AM05 run on cubic perovskite NbBaO3 (Pm-3m, No. 221) finished: density of electronic states g(E) within roughly 0.4 eV on either side of the Fermi level = 0.247 states/eV per atom
DFT-HSE06 run on InSc2P (C2/m, No. 12) finished: density of electronic states g(E) within roughly 0.4 eV on either side of the Fermi level = 0.399 states/eV per atom, highest phonon frequency at q = 0 for the cell used in the calculation = 362.4 cm⁻¹